6H-silicon carbide (space group P6₃mc), S_C (site 1 of 3), 1/24 substitution by DFT (PBEsol) (remark: doubtful: the cell, or its vacuum, may be too small for this result) → theoretical largest energy gap near the Fermi level 0.276 eV; vs observed: undoped SiC (6H, P63mc): band gap = 3.0 eV (indirect)
Pd₈SeZn₂ (space group P4/mmm), neutral V_Se, 44-atom supercell, elemental reference states by r2SCAN meta-GGA → energy of formation 2.60 eV
AgCu2SbTe4 (space group I-42m), neutral Sb vacancy, 40-atom cell by r2SCAN meta-GGA → DOS near E_F (about ±0.4 eV) 0.464 states/eV per atom
Bi₂Pd₃S₂ (space group C2/m), Mn_Pd (site 2 of 3), 1/12 substitution by DFT (PBEsol) → DOS near E_F (about ±0.4 eV) 0.368 states/eV per atom, spin polarization ratio near the Fermi energy -6.12 %, M_tot per cell 2.636 μB, max. atomic spin moment m_s 2.747 μB
HgTeCl (space group P-1) by rVV10 → ΔE_f -0.42 eV per atom
BaMg₁₂SrZn₈ (space group P-6m2) by r2SCAN meta-GGA (remark: doubtful) → DOS near E_F (about ±0.4 eV) 0.353 states/eV per atom
ScCoBN (space group P4/nmm) by mBEEF → DOS near E_F (about ±0.4 eV) 0.316 states/eV per atom
AgPt₅ (space group P4/mmm), neutral V_Ag, platinum-rich, 24 atoms/cell by r2SCAN+SOC (remark: doubtful: it includes the strain energy of another functional's geometry) → energy of formation 1.40 eV
Ag₂Ba₃Mg(110) slab (space group P4/mmm), 8.6 Å thick layer by HSE06 hybrid DFT → E_vac − E_F 2.42 eV
Cl₅CsPb₂ (space group Immm) by PET-OMAD-S+D3(BJ) (machine-learned potential) → lowest zone-center optical phonon frequency (negative if imaginary) 36.73 cm^-1
B₂In₂PSb₃ (space group P-4m2) by DFT-LDA → DOS near E_F (about ±0.4 eV) 0.136 states/eV per atom
AlGa₃InSb₅(010) slab (space group Cm), 6.6 Å thick layer by HISS+SOC → CBM depth below vacuum 4.49 eV
FeO₆Pd₂, neutral Pd_Fe in a sheet, calculated in a cell of 36 atoms by r2SCAN+rVV10 (remark: doubtful: the cells may differ in a second way, such as a distortion that only some of them made, so their differences needn't come from the stated change) → DOS near E_F (about ±0.4 eV) 0.189 states/eV per atom, spin polarization ratio near the Fermi energy 70.37 %, max. atomic spin moment m_s 3.307 μB
NbO₁₄TaY₆ (space group C2) by MACE-MPA-0+D3(BJ) (machine-learned potential) → modulus of rigidity (Hill average) 79.02 GPa, VRH Young's modulus 200.0 GPa, highest Gamma-point phonon wavenumber of the calculated cell 834.1 cm^-1, enthalpy of mixing ΔH_mix from the C2221 end members Y₃TaO₇ and Y₃NbO₇ -0.984 meV atom⁻¹, Poisson's ratio ν_H in the Hill approximation 0.266, v_L (polycrystal) 6.542 km/s
As₂AuGe (space group I-42d), neutral V_Ge, 32-atom supercell, elemental reference states by DFT (PBEsol) → energy of formation 1.87 eV
AsCsK₂O₄ (space group I-42m) by DFT (PBEsol) → lowest zone-center optical phonon frequency (negative if imaginary) 39.01 cm^-1
OZr₃ (space group R-3c) by SevenNet-0 (machine-learned potential) → ΔE_f -1.37 eV per atom
Sr2RuCoSi2 (space group P-4m2), neutral Si-on-Co antisite, 24-atom cell, from the pure elements by DFT (PBEsol) → energy of formation 1.07 eV
In₂Pd₄ScZn (space group Immm) by r2SCAN meta-GGA → theoretical density 9.510 g/cc, average nearest-neighbor distance ⟨d_NN⟩ 2.745 angstrom, a-axis length 6.446 angstrom, cell parameter along the b axis 6.560 angstrom, length of lattice vector c 12.65 angstrom, mean In–neighbor distance (8 nearest neighbors) 2.797 angstrom
GeLaNRu₂(100) slab (space group Cmcm), 7.9 Å thick layer by DFT (PBEsol) → DOS near E_F (about ±0.2 eV) 0.761 states/eV per atom
half-Heusler AsCdNa by DFT-LDA → bulk modulus B 52 GPa
cotunnite hafnia (space group Pnma), Lu_Hf, 1/8 substitution by DFT (PBEsol) → theoretical largest energy gap near the Fermi level 3.462 eV, theoretical occupied-unoccupied gap 0.000 eV; vs observed: undoped HfO2 (phase not stated): band gap = 5.5 eV
CaRuNiGa2 (space group I-4m2), (100) surface, 4.1 Å film by PBEsol+DMFT → maximum long-time d-shell magnetic moment in the paramagnetic phase 0.166 μB, highest instantaneous on-site magnetic moment of the d electrons 1.442 μB
Cr2B (space group I4/mcm), Sb substituting for Cr, 1 in 16 by r2SCAN meta-GGA → substitution energy E_sub 3.05 eV
Hf₂RhRu (space group Fm-3m), neutral Hᵢ, calculated in a cell of 32 atoms by r2SCAN+SOC → DOS near E_F (about ±0.4 eV) 0.672 states/eV per atom
TiSn3S8 (space group R-3m), neutral Sn interstitial, 24-atom cell, from the pure elements by TPSS (remark: doubtful: it includes the strain energy of another functional's geometry) → energy of formation -0.53 eV
K3NbSe2Te2 (space group Fmm2), (110) surface, 20.2 Å film by r2SCAN meta-GGA → theoretical energy gap 1.60 eV
Sb₂Se₃Sn₆Te (space group P-1), S_Se (site 2 of 2), 1/9 substitution by optB88-vdW (remark: doubtful: the cells may differ in a second way, such as a distortion that only some of them made, so their differences needn't come from the stated change) → DOS near E_F (about ±0.4 eV) 0.412 states/eV per atom
Ga₆HfO₂Zr₉ (space group C2/m), mid pair by r2SCAN+SOC → DOS near E_F (about ±0.4 eV) 0.540 states/eV per atom
Pt₅Ta, film, in (110) orientation,, ~14 Å thick ({311} of the parent cubic lattice), outermost Pt replaced by Ni by r2SCAN meta-GGA → theoretical energy gap 0.00 eV
NaAgZnSnS4 (space group I-4) by r2SCAN meta-GGA → bulk modulus B 51 GPa
Cr₁₂SiSn₃ (space group Fm-3) by HISS → DOS near E_F (about ±0.4 eV) 0.601 states/eV per atom, enthalpy of mixing ΔH_mix from the Pm-3n end members Cr₃Si and Cr₃Sn 7.826 meV atom⁻¹